Computed values

crystal  symmetry  system  method  remark  result
cubic IrAl  Pm-3m, cubic  suspended (100)-oriented film, 1.05 nm in thickness,, 7 atomic layers thick, Al-terminated top and bottom, current in the [010] direction at 300 K, site-projected within atomic spheres  r2SCAN meta-GGA  magnetic here, unlike the bulk, perhaps spuriously  share of the ballistic conductance (layer 1 from the top, Al) 9.8 %; share of the ballistic conductance (layer 2 from the top, Ir) 28.5 %; share of the ballistic conductance (layer 3 from the top, Al) 1.5 %; share of the ballistic conductance (layer 4 from the top, Ir) 20.4 %
Mo  Im-3m  free-standing 1.78 nm thick (110) film, 8 atomic layers, with 7.1 F atoms/nm² adsorbed in an ordered layer on the top face, 300 K, current along [1-1-1], by projection on atomic spheres  r2SCAN meta-GGA  -  share of the ballistic conductance (layer 6 from the top) 11.4 %; share of the ballistic conductance (layer 7 from the top) 10.6 %; share of the ballistic conductance (layer 8 from the top) 20.7 %
cubic nickel disilicide  Fm-3m, cubic  suspended (111)-oriented film, 0.62 nm in thickness,, 6-atomic-layer slab, Si-terminated on both sides, unrelaxed spacing of 0.78 Å to the subsurface Ni layer, ordered H adlayer (8 atoms/nm²) on the top surface, T = 300 K, transport along [10-1], projected onto atomic spheres  r2SCAN meta-GGA  magnetic here, unlike the bulk, perhaps spuriously  share of the ballistic conductance (layer 6 from the top, Si) 13.1 %
tetragonal copper dialuminide  I4/mcm, tetragonal  suspended (100)-oriented film, 0.8 nm in thickness,, 8 atomic planes, both surfaces truncated at the Al plane 1.09 Å above the next Al plane, ordered array of 3.5 F adatoms per nm² on the upper surface, current in the [001] direction at 300 K, site-projected within atomic spheres  r2SCAN meta-GGA  -  share of the ballistic conductance (on the adsorbed F) 1.2 %; share of the ballistic conductance (layer 1 from the top, Al) 9.3 %; share of the ballistic conductance (layer 2 from the top, Al) 9.5 %; share of the ballistic conductance (layer 3 from the top, Cu) 23.9 %; share of the ballistic conductance (layer 4 from the top, Al) 8.2 %; share of the ballistic conductance (layer 5 from the top, Al) 7.9 %
cubic cobalt disilicide  Fm-3m, cubic  suspended (111)-oriented film, 3.07 nm in thickness,, 30-atomic-layer slab, Si-terminated on both sides, unrelaxed spacing of 0.77 Å to the subsurface Co layer, ordered H adlayer (8.2 atoms/nm²) on the top surface, T = 300 K, transport along [10-1], projected onto atomic spheres  r2SCAN meta-GGA  -  share of the ballistic conductance (layer 12 from the top, Si) 1.1 %; share of the ballistic conductance (layer 13 from the top, Si) 1.1 %; share of the ballistic conductance (layer 14 from the top, Co) 8.0 %; share of the ballistic conductance (layer 15 from the top, Si) 1.1 %; share of the ballistic conductance (layer 16 from the top, Si) 1.1 %; share of the ballistic conductance (layer 17 from the top, Co) 7.7 %
Rh  Fm-3m  free-standing 1.35 nm thick (110) film, 10 atomic layers, 300 K, current along [1-10], by projection on atomic spheres  r2SCAN meta-GGA  magnetic here, unlike the bulk, perhaps spuriously; functionals differ widely on its moments  share of the ballistic conductance (layer 1 from the top) 10.3 %; share of the ballistic conductance (layer 2 from the top) 9.9 %; share of the ballistic conductance (layer 3 from the top) 9.3 %; share of the ballistic conductance (layer 4 from the top) 11.1 %; share of the ballistic conductance (layer 5 from the top) 9.3 %
WSi2  I4/mmm  free-standing 0.95 nm diameter [110] nanowire, 24 atoms per repeat, as W8Si16, 300 K, current along the wire, by projection on atomic spheres  r2SCAN meta-GGA  partly reconstructed from the ideal cut  share of the ballistic conductance (on the undercoordinated atoms) 88.0 %
TiN  Fm-3m  free-standing 3.06 nm thick (111) film, 25 atomic layers, both faces Ti-terminated, 300 K, current along [10-1], by projection on atomic spheres  r2SCAN meta-GGA  magnetic here, unlike the bulk, perhaps spuriously  share of the ballistic conductance (layer 7 from the top, Ti) 6.6 %; share of the ballistic conductance (layer 8 from the top, N) 1.0 %; share of the ballistic conductance (layer 9 from the top, Ti) 8.0 %; share of the ballistic conductance (layer 10 from the top, N) 0.9 %; share of the ballistic conductance (layer 11 from the top, Ti) 7.1 %; share of the ballistic conductance (layer 12 from the top, N) 1.0 %
Ru  P63/mmc  free-standing 0.7 nm thick (10-10) film, 6 atomic layers, both faces Ru-terminated and cut 0.78 Å above the next layer, with 8.7 O atoms/nm² adsorbed in an ordered layer on the top face, 300 K, current along [1-210], by projection on atomic spheres  r2SCAN meta-GGA  magnetic here, unlike the bulk, perhaps spuriously; functionals differ widely on its moments  share of the ballistic conductance (layer 6 from the top) 16.7 %
cubic copper  Fm-3m, cubic  suspended (111)-oriented film, 1.24 nm in thickness,, 6-atomic-layer slab, ordered H adsorption on the top side at 9 × 10¹⁴ atoms/cm², conduction along [10-1] at 300 K, site-projected within atomic spheres  r2SCAN meta-GGA  -  share of the ballistic conductance (layer 6 from the top) 17.2 %
cubic iridium  Fm-3m, cubic  suspended (111)-oriented film, 0.67 nm in thickness,, 3-atomic-layer slab, ordered F adsorption on the top side at 7.8 × 10¹⁴ atoms/cm², conduction along [10-1] at 300 K, site-projected within atomic spheres  r2SCAN meta-GGA  -  share of the ballistic conductance (on the adsorbed F) 2.0 %; share of the ballistic conductance (layer 1 from the top) 33.3 %; share of the ballistic conductance (layer 2 from the top) 31.6 %; share of the ballistic conductance (layer 3 from the top) 33.2 %
cubic ruthenium aluminide  Pm-3m, cubic  suspended (100)-oriented film, 1.94 nm in thickness,, 13 atomic layers thick, Al-terminated top and bottom, current in the [010] direction at 300 K, site-projected within atomic spheres  r2SCAN meta-GGA  -  share of the ballistic conductance (layer 1 from the top, Al) 0.6 %; share of the ballistic conductance (layer 2 from the top, Ru) 9.0 %; share of the ballistic conductance (layer 3 from the top, Al) 0.5 %; share of the ballistic conductance (layer 4 from the top, Ru) 18.2 %; share of the ballistic conductance (layer 5 from the top, Al) 0.7 %; share of the ballistic conductance (layer 6 from the top, Ru) 20.6 %
cubic platinum  Fm-3m, cubic  free-standing wire, 1.25 nm across and running along [111],, 55 atoms per unit cell, T = 300 K, transport along the wire axis, projected onto atomic spheres  DFT (PBEsol)  -  share of the ballistic conductance (on the undercoordinated atoms) 61.0 %
cubic silver  Fm-3m, cubic  suspended (111)-oriented film, 1.9 nm in thickness,, 8 monolayers, 300 K, transport along [10-1], projected onto atomic spheres  r2SCAN meta-GGA  -  share of the ballistic conductance (layer 1 from the top) 12.5 %; share of the ballistic conductance (layer 2 from the top) 12.4 %; share of the ballistic conductance (layer 3 from the top) 12.6 %; share of the ballistic conductance (layer 4 from the top) 12.5 %
orthorhombic nickel monosilicide  Pnma, orthorhombic  suspended (100)-oriented film, 0.77 nm in thickness,, 12-atomic-layer slab, Si-terminated on both sides, unrelaxed spacing of 0.87 Å to the subsurface Ni layer, ordered N adlayer (5.4 atoms/nm²) on the top surface, T = 300 K, transport along [010], projected onto atomic spheres  r2SCAN meta-GGA  partly reconstructed from the ideal cut  share of the ballistic conductance (on the adsorbed N) 4.5 %; share of the ballistic conductance (layer 1 from the top, Si) 1.6 %; share of the ballistic conductance (layer 2 from the top, Ni) 15.0 %; share of the ballistic conductance (layer 3 from the top, Ni) 10.8 %; share of the ballistic conductance (layer 4 from the top, Si) 2.6 %; share of the ballistic conductance (layer 5 from the top, Si) 2.6 %
cubic scandium trialuminide  Pm-3m, cubic  suspended (100)-oriented film, 1.02 nm in thickness,, conduction along [010] at 300 K, decomposed by atomic-sphere projection, ordered array of 6 chlorine adatoms per nm² on the upper face of 5 atomic layers ending in aluminum on both sides  r2SCAN meta-GGA  -  share of the ballistic conductance (on the adsorbed Cl) 4.4 %; share of the ballistic conductance (layer 1 from the top, Al) 13.6 %; share of the ballistic conductance (layer 2 from the top, Al/Sc) 29.4 %; share of the ballistic conductance (layer 3 from the top, Al) 9.6 %; share of the ballistic conductance (layer 4 from the top, Al/Sc) 30.1 %; share of the ballistic conductance (layer 5 from the top, Al) 12.9 %
orthorhombic titanium disilicide  Fddd, orthorhombic  free-standing wire, 1 nm across and running along [001],, bulk lattice parameters a < b < c, periodic unit of 48 atoms with composition Ti₁₆Si₃₂, conduction along the nanowire at 300 K, resolved by projection onto atom-centered spheres  r2SCAN meta-GGA  partly reconstructed from the ideal cut; magnetic here, unlike the bulk, perhaps spuriously; functionals differ widely on its moments; the k-mesh may miscount a channel  share of the ballistic conductance (on the undercoordinated atoms) 81.0 %
tetragonal titanium aluminide  P4/mmm, tetragonal  free-standing wire, 0.95 nm across and running along [001],, indices of the four-atom cell, 18 atoms per repeat, as Al9Ti9, 300 K, current along the wire, by projection on atomic spheres  r2SCAN meta-GGA  magnetic here, unlike the bulk, perhaps spuriously; a lower magnetic state may have been missed  share of the ballistic conductance (on the undercoordinated atoms) 85.0 %
RuSi  Pm-3m  free-standing 0.81 nm diameter [100] nanowire, 12 atoms per repeat, as Ru6Si6, 300 K, current along the wire, by projection on atomic spheres  r2SCAN meta-GGA  magnetic here, unlike the bulk, perhaps spuriously; functionals differ widely on its moments; its moments gain little, and may vanish with more k-points  share of the ballistic conductance (on the undercoordinated atoms) 89.0 %
hexagonal cobalt  P6₃/mmc, hexagonal  free-standing wire, 1.27 nm across and running along [2-1-10],, 30 atoms per unit cell, T = 300 K, transport along the wire axis, projected onto atomic spheres  DFT (PBEsol)  a lower magnetic state may have been missed; the k-mesh may miscount a channel  share of the ballistic conductance (on the undercoordinated atoms) 57.0 %
cubic aluminum  Fm-3m, cubic  suspended (111)-oriented film, 0.69 nm in thickness,, 3-atomic-layer slab, ordered O adsorption on the top side at 7.3 × 10¹⁴ atoms/cm², conduction along [10-1] at 300 K, site-projected within atomic spheres  r2SCAN meta-GGA  -  share of the ballistic conductance (on the adsorbed O) 7.5 %; share of the ballistic conductance (layer 1 from the top) 16.7 %; share of the ballistic conductance (layer 2 from the top) 37.6 %; share of the ballistic conductance (layer 3 from the top) 38.2 %
cubic cobalt aluminide  Pm-3m, cubic  suspended (111)-oriented film, 0.41 nm in thickness,, 5 atomic layers thick, Al-terminated top and bottom, current in the [10-1] direction at 300 K, site-projected within atomic spheres  DFT (PBEsol)  -  share of the ballistic conductance (layer 1 from the top, Al) 6.2 %; share of the ballistic conductance (layer 2 from the top, Co) 42.2 %; share of the ballistic conductance (layer 3 from the top, Al) 3.2 %
CoSi  P213  free-standing 1.1 nm thick (100) film, 20 atomic layers, both faces Co/Si-terminated and cut 1.32 Å above the next Co/Si layer, 300 K, current along the less conductive in-plane <100> axis, by projection on atomic spheres  r2SCAN meta-GGA  magnetic here, unlike the bulk, perhaps spuriously; functionals differ widely on its moments  share of the ballistic conductance (layer 13 from the top, Si) 0.3 %; share of the ballistic conductance (layer 14 from the top, Co) 3.6 %; share of the ballistic conductance (layer 15 from the top, Co) 5.1 %; share of the ballistic conductance (layer 16 from the top, Si) 0.5 %; share of the ballistic conductance (layer 17 from the top, Si) 0.5 %; share of the ballistic conductance (layer 18 from the top, Co) 7.8 %
tetragonal niobium arsenide  I4₁md, tetragonal  suspended (001)-oriented film, 1.18 nm in thickness,, 8 atomic planes, asymmetric termination (top: Nb), plus 8.3 ordered O adatoms per nm² on top, 300 K, I ∥ in-plane <100> axis of higher conductance, from atomic-sphere weights  r2SCAN meta-GGA  -  share of the ballistic conductance (on the adsorbed O) 2.1 %; share of the ballistic conductance (layer 1 from the top, Nb) 43.4 %; share of the ballistic conductance (layer 2 from the top, As) 2.6 %; share of the ballistic conductance (layer 3 from the top, Nb) 13.4 %; share of the ballistic conductance (layer 4 from the top, As) 1.5 %; share of the ballistic conductance (layer 5 from the top, Nb) 9.3 %